Computed values

Within a mean-field microkinetic model on rev-vdW-DF2 (worse than guessing on published processes), thermal ALD of Ir on Ir(111) from Ir(acac)(CO)2, then HCHO (doses: 10 Pa for 2 s then 100 Pa for 10 s, with 5 s purges, acac: acetylacetonate) (remark: this model missed its lab check; the model has no sink for the precursor's carbon, so any that stays limits growth; no growth of Ir, with solid C favoured; that may be false, as this functional puts deposition too far uphill) is found to have a net Ir growth per cycle (200 °C) of 0.055 atoms/nm².